The neutral Ni vacancy (next to 6 Al and 4 Ni) in CaNi₅Al₇ (Imm2) (26-atom cell) was studied in DFT (PBEsol), where its density of states within about 0.4 eV of the Fermi energy equals 0.485 states/eV per atom. Within optB88-vdW, Ba₄CaSn₃O₁₂ (Im3̄m) is found to have a density of states within about 0.4 eV of the Fermi energy of 0.728 states/eV per atom. Within DFT-LDA, the neutral Ag vacancy in Mg₆Ag₂Ga (P3̄m1) (36-atom cell) is found to have a density of states within about 0.4 eV of the Fermi energy of 0.297 states/eV per atom. Cd incorporated on the Ca sublattice in CaHf₃N₄ (P6₃/mmc) (1 in 6) was studied in r2SCAN meta-GGA, where its density of states within about 0.4 eV of the Fermi energy equals 0.232 states/eV per atom. Within DFT-LDA, Zr incorporated on the Al sublattice in Co₂AlSi₂ (P3̄m1) (1 in 9) is found to have a density of states within about 0.4 eV of the Fermi energy of 0.324 states/eV per atom. Within HISS, a neutral Y vacancy (site 1 of 2) in Y3Au7Ga4 (P-1) (28-atom cell) is found to have a density of states within about 0.4 eV of the Fermi energy of 0.363 states/eV per atom. Cd substituting for In (4-fold site) in Sr2Pd2In3 (C2/m) (1 in 12) was studied in DFT (PBEsol), where its density of states within about 0.4 eV of the Fermi energy equals 0.501 states/eV per atom. Zr2Si (I4/mcm) was studied in BEEF-vdW, where its density of states within about 0.4 eV of the Fermi energy equals 0.624 states/eV per atom. La6Au3Cd2Cu10Sn9 (P2) (far pair) was studied in r2SCAN+SOC, where its density of states within about 0.4 eV of the Fermi energy equals 0.420 states/eV per atom. Co incorporated on the Cr sublattice in WMo₃CrC₅ (Amm2) (1 in 5) was studied in r2SCAN meta-GGA, where its density of states within about 0.4 eV of the Fermi energy equals 0.257 states/eV per atom. Neutral O at an interstitial site in MnPt₄Pd₃ (I4/mmm) (32-atom cell) was studied in vdW-DF-C09, where its density of states within about 0.4 eV of the Fermi energy equals 1.105 states/eV per atom, its spin polarisation near the Fermi level equals 15.61 %, its total spin moment per cell equals 17.35 μB and its largest local magnetic moment (spin contribution) equals 3.850 μB. Vanadium incorporated on the Co sublattice in Co₃Si (P6₃/mmc) (1 in 18) was studied in mBEEF, where its density of states within about 0.4 eV of the Fermi energy equals 0.847 states/eV per atom.